formula & symmetry & functional & result \\
\hline
monazite-(Nd) (neodymium phosphate) & - & r2SCAN & neodymium 5d occupation number per atom 1.1; centre of gravity of the occupied Nd 5d states with respect to the top of the valence band -3.23 eV; phosphorus 3p occupation number per atom 1.0; centre of gravity of the occupied P 3p states with respect to the top of the valence band -4.90 eV; oxygen 2p occupation number per atom 5.0; centre of gravity of the occupied O 2p states with respect to the top of the valence band -2.54 eV \\
La$_{2}$RuRhP$_{2}$O$_{2}$ & P-4m2 & r2SCAN & lanthanum 5d occupation number per atom 1.4; occupied La 5d band center relative to the Fermi level -4.45 eV; lanthanum 4f occupation number per atom 0.2; occupied La 4f band center relative to the Fermi level -3.60 eV; ruthenium 4d occupation number per atom 7.4; occupied Ru 4d band center relative to the Fermi level -3.30 eV \\
CrNi$_{2}$Ir & I-4m2 & r2SCAN & chromium 3d occupation number per atom 5.1; occupied Cr 3d band center relative to the Fermi level -2.36 eV; nickel 3d occupation number per atom 8.8; occupied Ni 3d band center relative to the Fermi level -2.04 eV; iridium 5d occupation number per atom 8.0; occupied Ir 5d band center relative to the Fermi level -3.53 eV \\
Rb2Li2ThO4 & C2/m & r2SCAN & oxygen 2p occupation number per atom 5.1; centre of gravity of the occupied O 2p states with respect to the top of the valence band -1.23 eV \\
LiTmSiO$_{4}$ & Pnma & r2SCAN & thulium 5d occupation number per atom 1.2; centre of gravity of the occupied Tm 5d states with respect to the top of the valence band -2.81 eV; silicon 3p occupation number per atom 0.9; centre of gravity of the occupied Si 3p states with respect to the top of the valence band -3.68 eV; oxygen 2p occupation number per atom 5.1; centre of gravity of the occupied O 2p states with respect to the top of the valence band -2.08 eV \\
AgBi2SbO6 & R3 & r2SCAN & antimony 5s occupation number per atom 0.7; centre of gravity of the occupied Sb 5s states with respect to the top of the valence band -8.27 eV; antimony 5p occupation number per atom 1.1; centre of gravity of the occupied Sb 5p states with respect to the top of the valence band -5.06 eV; oxygen 2p occupation number per atom 5.0; centre of gravity of the occupied O 2p states with respect to the top of the valence band -3.03 eV \\
Co4Si5 & P21/m & r2SCAN & cobalt 3d occupation number per atom 8.1; occupied Co 3d band center relative to the Fermi level -2.10 eV; silicon 3p occupation number per atom 2.8; occupied Si 3p band center relative to the Fermi level -4.57 eV \\
inverse spinel zinc orthostannate & Imma & r2SCAN & zinc 3d occupation number per atom 9.9; centre of gravity of the occupied Zn 3d states with respect to the top of the valence band -4.55 eV; tin 5s occupation number per atom 0.6; centre of gravity of the occupied Sn 5s states with respect to the top of the valence band -6.88 eV; tin 5p occupation number per atom 0.9; centre of gravity of the occupied Sn 5p states with respect to the top of the valence band -4.53 eV \\
Ag$_{2}$Zn$_{2}$Al & C2/c & r2SCAN & silver 4d occupation number per atom 9.8; occupied Ag 4d band center relative to the Fermi level -5.69 eV; zinc 3d occupation number per atom 10; occupied Zn 3d band center relative to the Fermi level -7.96 eV; aluminum 3p occupation number per atom 3.1; occupied Al 3p band center relative to the Fermi level -3.80 eV \\
AgAuZn$_{2}$ & P4/mmm & r2SCAN & silver 4d occupation number per atom 9.9; occupied Ag 4d band center relative to the Fermi level -5.45 eV; gold 5d occupation number per atom 9.8; occupied Au 5d band center relative to the Fermi level -5.15 eV; zinc 3d occupation number per atom 10; occupied Zn 3d band center relative to the Fermi level -7.90 eV \\
NbCrB$_{3}$ & Cmcm & r2SCAN & niobium 4d occupation number per atom 4.1; occupied Nb 4d band center relative to the Fermi level -4.42 eV; chromium 3d occupation number per atom 5.0; occupied Cr 3d band center relative to the Fermi level -2.34 eV; boron 2p occupation number per atom 2.5; occupied B 2p band center relative to the Fermi level -5.43 eV \\
C$_{14}$H$_{19}$NO$_{4}$ & P2$_{1}$ & r²SCAN+rVV10 & carbon 2p occupation number per atom 2.8; centre of gravity of the occupied C 2p states with respect to the top of the valence band -4.14 eV; hydrogen 1s occupation number per atom 0.7; centre of gravity of the occupied H 1s states with respect to the top of the valence band -4.87 eV; oxygen 2p occupation number per atom 4.7; centre of gravity of the occupied O 2p states with respect to the top of the valence band -3.43 eV \\
BaCaSi & P4/nmm & r2SCAN & barium 5p occupation number per atom 6.0; centre of gravity of the occupied Ba 5p states with respect to the top of the valence band -13.94 eV; silicon 3p occupation number per atom 4.4; centre of gravity of the occupied Si 3p states with respect to the top of the valence band -0.85 eV \\
FeRu$_{3}$O$_{6}$ & Cmmm & r²SCAN+U & iron 3d occupation number per atom 6.2; occupied Fe 3d band center relative to the Fermi level -4.23 eV; ruthenium 4d occupation number per atom 6.1; occupied Ru 4d band center relative to the Fermi level -3.12 eV; oxygen 2p occupation number per atom 4.9; occupied O 2p band center relative to the Fermi level -5.19 eV \\
Eu$_{2}$NbVO$_{6}$ & P2$_{1}$/c & r²SCAN+U & vanadium 3d occupation number per atom 3.2; centre of gravity of the occupied V 3d states with respect to the top of the valence band -2.36 eV; oxygen 2p occupation number per atom 4.9; centre of gravity of the occupied O 2p states with respect to the top of the valence band -5.04 eV \\
Cu$_{3}$CoF$_{8}$ & P1 & r²SCAN+U & copper 3d occupation number per atom 9.1; centre of gravity of the occupied Cu 3d states with respect to the top of the valence band -3.82 eV; cobalt 3d occupation number per atom 7.1; centre of gravity of the occupied Co 3d states with respect to the top of the valence band -2.09 eV; fluorine 2p occupation number per atom 5.7; centre of gravity of the occupied F 2p states with respect to the top of the valence band -4.02 eV \\